## Hf1 Se2 Ta1 Te2 (space group C2/m, No. 12), 2D sheet, 2 layers
optB88-vdW results
remark: doubtful
density of states N(E) averaged over approximately EF ± 0.2 eV: 0.505 states/eV per atom

## Au2 Ca2 La1 (space group P4/mbm, No. 127), (101) facet, 7.6 Å film
HISS results
calculated E_gap: 0.0 eV